compound & space group & case & functional & result \\
\hline
Ba2TiO4 & P21/c & - & G0W0@r2SCAN (with r2SCAN's spin-orbit coupling added) & calculated direct bandgap E$_g$,dir (G0W0 with SOC) 6.52 eV; lowest direct bandgap relative to the fundamental bandgap (one-shot GW with spin-orbit interaction) 0.11 eV \\
cubic Tl$_3$Th & Pm$\bar{3}$m, cubic & (111) face & r²SCAN & workfunction 3.7 eV \\